Simulation summary

At the HSE level, Cl on O's site in α-quartz GeO2 (P3121) shows a distance between Cl and its nearest neighbor Ge in the +1 charge state of 2.10 Å, a displacement of Cl from the lattice site in charge state +1 of 0.36 Å, a distance between Cl and its nearest neighbor Ge in the -1 charge state of 2.33 Å and a displacement of Cl from the lattice site in charge state -1 of 1.53 Å.
According to CCSD(T)//ωB97X-D3(BJ), electron-induced heterolytic cleavage of gas-phase AgS into the Ag cation and the S anion (remark: not checked against measurements) has a thermochemical threshold Eth(0 K) of 7.75 eV.
At the harmonic transition-state theory on rev-vdW-DF2 level, the reaction CO* → C* + O* on Mo(110) (remark: this method missed its lab check on barriers) shows a log10 of the forward rate constant in s⁻¹ at 200 °C of 3.9, a log10 of the forward rate constant in s⁻¹ at 300 °C of 5.4, a log10 of the forward rate constant in s⁻¹ at 400 °C of 6.4, a log₁₀(k_−1/s⁻¹), reverse step, per site with θ = 1 for each reacting adsorbate, T = 300 °C of -9.0 and a log10 of the reaction probability per incident gas molecule at 300 °C of 0.0.
At the LDA level, strontium-doped TiO2 anatase (2 Sr in place of titanium and 2 vacant oxygen sites in 8 formula units) (lowest arrangement found, stress-free, space group P-1, the ideal anatase cell's axes a ≤ b) (remark: the same calculation in r2SCAN+rVV10 missed its lab check; the anatase cell is probably only metastable; the anatase cell is partly reconstructed) shows a soft-mode frequency along the a axis of 445 cm^-1, a soft-mode wavenumber along b of 576 cm^-1, a wavenumber of the soft transverse optical phonon polarised along c of 235 cm^-1, a soft-mode fraction of the ionic dielectric constant along a of 0.16, a soft-mode share of the b-axis lattice permittivity of 0.14 and a soft-mode share of the c-axis lattice permittivity of 0.13.
At the HSE level, bromine on a lattice site (BrSi) in elemental silicon (Si) (remark: a charge may not be stable) shows a zero-phonon line (ZPL) for electron capture at q = +2 of 0.89 eV, an E_rel (e⁻ capture at q = +2) of 0.03 eV, an Eem (radiative e⁻ capture, initial charge +2) of 0.86 eV and a free-to-bound emission linewidth at room temperature (electron capture in charge state +2) of 0.09 eV.
At the rev-vdW-DF2 level, SiCl2OCH3* → SiClOCH3* + Cl* on the Si-terminated NbSi2(10-12) surface (remark: this method missed its lab check; the surface itself rearranges) shows a forward activation barrier from the adsorbed reactant of 0.41 eV.
According to ωB97M-V//r2SCAN+rVV10, NH3 adsorbed on AlN(0001), with OH on three in four of the top Al atoms and H2O on the rest (coverage 1.00 per nm², intact) (remark: not checked against measurements; the slab has an unscreened polarization field; the surface is metastable, as it has a lower form; at best metastable, as a reacted form is lower in r2SCAN+rVV10) has an E_slab+ads − E_slab − E_ads,free of -0.40 eV.
According to PBEsol on rescaled r2SCAN geometries, a freestanding (110) thin film (t = 3.05 nm) of nickel disilicide (NiSi2) (Fm-3m) (16 atomic layers) (remark: not checked against measurements) has an E − E_bulk per atom at 0 K of 0.071 eV/atom and a surface excess energy based on nominal area at 0 K of 1.33 J m⁻².
At the r²SCAN level, a Ga atom (bonded to 4 O; 3.91 Å from the defect) at interstitial H (charge -1; as a hydroxyl; nearest metals In at 2.4 Å, In at 2.4 Å, In at 2.5 Å, In at 2.9 Å and Ga at 3.0 Å) in amorphous In-Ga-Zn oxide (In:Ga:Zn = 4:1:1) (remark: not checked against measurements; a learned potential made the glass; metals trap two of the electrons, and in HSE06 such forms are almost never as stable as charge +1; includes a lasting rearrangement of the glass; without the cell's charged background, about 0.2 eV higher per unit of positive charge; with the core hole its sign may differ) shows an initial-state contribution to the Ga 1s binding energy shift from the average over Ga atoms in the defect-free film of -0.08 eV and a ΔEB(Ga 1s, initial state) with respect to the same site in the defect-free cell of -0.15 eV.
At the PBEsol + defect scattering theory level, off-center H on the Co site in cobalt disilicide (CoSi2) (Fm-3m) (remark: not checked against measurements) shows a dilute-limit defect resistivity per at.% of 11.0 μΩ cm per at.%.
At the rev-vdW-DF2 level, AlO on W(110) shows a d(Al_ads–W_surf), shortest of 2.66 Å, a d(O_ads–W_surf), shortest of 2.11 Å and an Al–O bond length in the adsorbate of 1.97 Å.
At the PBE0-D3(BJ)//ωB97X-D3(BJ) level, gaseous Mg(SH)2 (name: bis(sulfanyl)magnesium) (remark: not checked against measurements) shows an IP_vert of 9.19 eV, an adiabatic ionization energy of 9.11 eV, a vertical electron affinity (VEA) of 0.39 eV, an adiabatic electron affinity Eea of 1.01 eV and a VDE of the anion of 1.68 eV.
According to r²SCAN, an H atom (neighbours Ga at 1.62 Å (which has 4 O), Ga at 1.83 Å (4 O); nearest O at 2.58 and 2.58 Å) at an O vacancy holding two H (charge 0; as two H on metals; the missing O was bonded to 3 Ga; nearest metals Ga at 1.8 Å, Ga at 1.8 Å, Ga at 2.5 Å, Ga at 3.1 Å and Ga at 3.5 Å) in amorphous Ga2O3 (remark: such values missed their lab check, which had only other elements; a learned potential made the glass) has an electric quadrupole coupling constant C_Q of the ²H nucleus of 0.087 MHz and an EFG asymmetry parameter η of 0.14.
According to HSE06 (partly with r2SCAN force constants) + T-matrix and Boltzmann transport, a hydrogen substitutional on oxygen (HO) in monoclinic zirconium oxide (threefold O site, charge +1, no free-carrier scattering, 1e20 defects/cm³, axes a < b < c) (remark: the same calculation in r2SCAN missed its lab check on dopants that give free carriers; the defect's scattering is probably a little low; the host's anharmonic force constants fit less well than usual) has an a-axis phonon thermal conductivity at room temperature of 10.3 W/m·K, a lattice thermal conductivity along the b axis at room temperature of 12.3 W/m·K and a κph (⊥ ab, T = 300 K) of 9.11 W/m·K.
According to rev-vdW-DF2, PH3 adsorbate on PtSi(011) with Si termination, indexed with axes b < a < c has an adsorption zero-point energy difference, adsorbed minus free state of 0.08 eV, an adsorbate net charge from Bader charge analysis of 0.02 e, a ΔΦ upon adsorption (1 adsorbate per 1.58 nm²) of -0.71 eV and an upper end of the adsorbate's harmonic vibrational spectrum of 2374 cm^-1.
At the DD-r2SCAN level, the hydrogen–fluorine complex (H_i–F_O) in zircon (ZrSiO4) (in its lowest form at each charge) (remark: not checked against measurements) shows a relaxation volume ΔV_rel of the -1 charge state, Fermi energy at the valence band edge of 6.2 Å^3 and a ΔV_rel (q = -1, EF = EC) of 1.9 Å^3.